Within HSE06, Si on Hf's site next to interstitial H in monoclinic HfO2 (P21/c) (net spin 1 μB at charge 0 and 0 μB at charge -1) (remark: one charge is never the lowest (negative U); such values missed their lab check) is found to have a Franck–Condon relaxation energy in charge state 0 after a vertical transition from charge state -1 of 2.18 eV and a Franck–Condon relaxation energy in charge state -1 after a vertical transition from charge state 0 of 2.72 eV.
Within HSE06, Sc on Si's site next to a vacancy of Si in 4H-SiC (P63mc) (on the hexagonal site of Si and the quasi-cubic site of Si, net spin 3 μB at charge -2 and 2 μB at charge -3) (remark: the same atoms are lower as another defect; the spin is unsure; the pair isn't bound at some charges; such values missed their lab check) is found to have a Franck–Condon relaxation energy in charge state -2 after a vertical transition from charge state -3 of 0.36 eV, a Huang–Rhys factor for lattice relaxation after the charge-state change -3 → -2, evaluated in charge state -2 of 9.5, an effective phonon frequency ħΩ for charge state -2 in the -2/-3 configuration coordinate diagram of 31 meV, a Franck–Condon relaxation energy in charge state -3 after a vertical transition from charge state -2 of 0.41 eV, a Huang–Rhys factor for lattice relaxation after the charge-state change -2 → -3, evaluated in charge state -3 of 11 and an effective phonon frequency ħΩ for charge state -3 in the -2/-3 configuration coordinate diagram of 32 meV.